Calculated properties

Within HSE06, N on B's site next to interstitial H in h-BN (space group P63/mmc) (at the measured lattice, charge 0, spin 1/2, about Cs symmetry, nucleus: B with 3 N at 1.44 to 1.45 Å, 3.06 Å from the atom with the most spin, mean of 2 alike) (remark: in a test radical the isotropic part was over 25% off the all-electron value) is found to have a smallest-magnitude ¹¹B A-tensor principal component of -0.74 MHz, a principal ¹¹B hyperfine coupling constant with the second-largest absolute value of -0.89 MHz, a largest-magnitude principal value of A(¹¹B) of 1.35 MHz and a core-polarization correction to the ¹¹B Fermi-contact hyperfine coupling of 0.02 MHz.